Calculated properties

According to RPBE//rev-vdW-DF2, NH<sub>2</sub>* → NH* + H* on Ru(0001) at a NH precoverage of 9.8 nm⁻² (1.02 nm² surface supercell) (remark: not checked against measurements; the layer rearranges into a higher form than its reference, and a lower one may exist) has a reaction energy for separately adsorbed reactants and products of 0.26 eV.